According to r²SCAN, WC-type HfN has a density of states within about 0.2 eV of the Fermi level of 0.763 states/eV per atom, a mean Fermi velocity of 3.414 10⁵ m/s and an energy relative to the rocksalt structure of 407.6 meV/atom. According to DFT-LDA, MoTaS4 [P-6m2] has a density of states within about 0.2 eV of the Fermi level of 0.397 states/eV per atom. According to DFT-LDA, ordered Zr0.5Hf0.5Si [Pmmn] (at the lattice parameters of ZrTiSi2) has a density of states within about 0.2 eV of the Fermi level of 0.387 states/eV per atom. At the GGA-PBE level, Na2LiNbO4 [P-6m2] (remark: doubtful) shows a density of states within about 0.2 eV of the Fermi level of 0.456 states/eV per atom. At the WC level, Nb5C2N3 [R-3m] (remark: doubtful) shows a density of states within about 0.2 eV of the Fermi level of 0.404 states/eV per atom. At the r²SCAN level, KCeIrO4 [I4mm] (remark: doubtful) shows a density of states within about 0.2 eV of the Fermi level of 0.483 states/eV per atom and a spin polarisation near the Fermi level of 75.96 %. According to DFT-LDA, Bi2RuVO6 [P4/mmm] has a density of states within about 0.2 eV of the Fermi level of 0.659 states/eV per atom, a spin polarisation near the Fermi level of 40.44 % and a largest spin moment on one atom of 0.631 μB. At the r²SCAN level, hcp Fe [P6_3/mmc] (remark: doubtful) shows a density of states within about 0.2 eV of the Fermi level of 1.177 states/eV per atom, a mean Fermi velocity of 3.800 10⁵ m/s, a shear modulus (Hill average) of 197.4 GPa, a Young's modulus (Hill average) of 491.3 GPa, an elastic constant C11 of 585.5 GPa and an elastic constant C12 of 196.2 GPa. In the lab, Fe (Im-3m) shows a Young's modulus of 211.4 GPa (293 K, soft). In the lab, Fe (α, Im-3m) shows a shear modulus of 82 GPa (293 K).